Task: estimate the DFT-PBE result for CeB6 (#221).
Answer: ρ 4.877 g/cm³, average nearest-neighbor distance ⟨d_NN⟩ 1.834 Å, cell parameter a 4.117 Å and average distance from the Ce site to its 24 nearest neighbors 3.024 Å
In experiments on it, the density is 4.797 g/cm³ and a = 4.14 Å (CaB6 type (D21)).

Task: estimate the hybrid DFT (HSE06) result for Ba3TiO5 (I4/mcm) (at 4 GPa).
Answer: computed VBM–CBM gap 4.02 eV

Task: estimate the DFT (LDA) result for ordered TiSi0.5Ge0.5 (#47).
Answer: E_form -0.58 eV atom⁻¹

Task: estimate the DFT-PBEsol result for CsSrBr3 (#62).
Answer: cell parameter a 8.410 Å, b-axis length 11.65 Å, c-axis lattice parameter 8.077 Å, ρ 3.862 g/cm³, average nearest-neighbor distance ⟨d_NN⟩ 3.118 Å and shortest Br–X distance (X in the first shell) 2.992 Å

Q: What does vdW-DF-cx give for TaNb3C2N2 (I4/mmm) (-1% biaxial strain in the (001) plane)?
A: The DOS within ~0.2 eV of E_F is 0.409 states/eV per atom.

Q: What does DFT (LDA) give for ordered W0.25Mo0.75N (#44)?
A: The computed VBM–CBM gap is 0.00 eV.

Task: estimate the EAM (force field) result for AgCuAl (#156) (at 9 GPa) (remark: without LO-TO splitting).
Answer: highest Γ-point phonon frequency 293 cm-1

Q: What does SevenNet-0 (machine-learned potential) give for Pb2TiSnO6 (Pmm2) (-0.5% biaxial strain in the (001) plane)?
A: The energy relative to the unstrained structure is 0.298 meV atom⁻¹ and the average of the two in-plane principal stresses (tension taken as positive) is -0.609 GPa.

Task: estimate the DFT-PBE result for ZnO (F-43m) (+1.6% uniaxial strain along [111], other dimensions held).
Answer: average nearest-neighbor distance ⟨d_NN⟩ 2.010 Å, shortest Zn–X distance (X in the first shell) 2.010 Å and largest Zn–ligand distance in the first coordination shell 2.014 Å

Task: estimate the PET-OMat-S (machine-learned potential) result for Cu3AuCl4 (#139).
Answer: mean atomic volume 18.3 Å³ per atom

Task: estimate the DFT-PBEsol result for ordered In0.5Ga0.5N (#156) (+1.5% uniaxial strain along [1-100]).
Answer: cell parameter a 3.388 Å, c-axis lattice parameter 5.484 Å, ρ 6.542 g/cm³, average nearest-neighbor distance ⟨d_NN⟩ 1.995 Å, shortest In–X distance (X in the first shell) 2.106 Å and largest In–ligand distance in the first coordination shell 2.173 Å

Task: estimate the DFT (LDA) result for a nanosheet of In2Te3 (+2.25% biaxial strain in its plane).
Answer: energy relative to the unstrained structure 7.757 meV atom⁻¹ and average in-plane stress σ_2D (+ tensile, − compressive) 1.778 N/m